Simulation summary

We ran r2SCAN+rVV10 on InLaBa2Te4 [P2/m] and found that its minimum lanthanum–tellurium bond distance d_min is 3.22 Å, its minimum indium–tellurium bond distance d_min is 3.35 Å and its minimum barium–tellurium bond distance d_min is 3.43 Å.
We ran r2SCAN+U on Ti2LaCaO6 [Pc] and found that its lanthanum 5d occupation number per atom is 1.2, its band center ε_5d − E_VBM of occupied La states is -5.60 eV, its lanthanum 4f occupation number per atom is 0.2, its band center ε_4f − E_VBM of occupied La states is -4.49 eV, its titanium 3d occupation number per atom is 2.0 and its band center ε_3d − E_VBM of occupied Ti states is -4.97 eV.